DFT results

Within HSE06-D3(BJ)//r2SCAN+rVV10, the reaction Si-H* + CoCp2 → Si-Co(C5H5)* + CpH (ligand exchange on a hydrogen-ended surface) on H-saturated Si(100)-(2×1) dimer surface, one H per dimer atom (1.18 nm² cell) (remark: not checked against measurements) is found to have a reactant adsorption energy (negative if bound) of -0.60 eV, an E(separated products, best site found) − E(separated reactants) of 0.56 eV and an energy change from separated reactants to products still adsorbed on the surface of 0.28 eV.

The reaction O-Ru(EtCp)* + H2O → O-Ru(OH)* + EtCpH (co-reactant's ligand exchange; following O-H* + Ru(EtCp)(dmpd) → O-Ru(EtCp)* + Hdmpd; the grafted Ru is bonded to one O and one OH of the surface; dmpd = 2,4-dimethylpentadienyl) on low-cristobalite SiO2(101) with 4.9 single silanol groups per square nanometre (1.63 nm² cell) was studied in rev-vdW-DF2//r2SCAN+rVV10 (remark: not checked against measurements), where its reactant adsorption energy (negative if bound) equals -0.87 eV, its energy of reaction between isolated reactants and isolated products equals 3.09 eV, its E(separated products, best site found) − E(separated reactants) equals 3.07 eV, its energy change from separated reactants to products still adsorbed on the surface equals -0.19 eV and its energy cost of desorbing the gaseous product from the surface equals 3.28 eV.